DFT results

r2SCAN meta-GGA predicts that orthorhombic Ga₂O₃ (Cmcm) (on the lattice of Al2O3) has a mh* (harmonic average over directions) of 1.443 m₀.

PET-OMat-S (machine-learned potential) gives trigonal W₄RuRhAl₆ (P3̄m1) a lowest optical phonon frequency at Γ (imaginary shown as negative) of 100.4 1/cm.